First-principles data

With PBEsol on HSE06 geometries, we obtain for Cl at the C position paired with a Si-on-C antisite (ClC–SiC) in 4H-SiC (4H polytype, charge +2, spin 1/2, on the hexagonal site of C and the quasi-cubic site of C, about Cs symmetry, nucleus: C with 4 Si at 1.87 to 1.90 Å, 4.37 Å from the atom with the most spin, mean of 2 alike) an A_iso(¹³C) of 19.8 MHz, a b(¹³C) (where A∥ = a + 2b) of 1.02 MHz and a ∫(ρ↑ − ρ↓) dV over the atom's Voronoi cell of 0.012 electrons. Calculations on Os at a substitutional site (OsC) in C in Fd-3m, #227 (charge +1, spin 1/2, about D2d symmetry, nucleus: C with 4 C at 1.53 to 1.55 Å, 3.93 Å from the atom with the most spin, mean of 4 alike) with r2SCAN on HSE06 geometries (remark: another electronic state than HSE06's; in a test radical the isotropic part was over 25% off the all-electron value) yield an A_iso(¹³C) of -0.66 MHz and a b(¹³C) (where A∥ = a + 2b) of 0.21 MHz.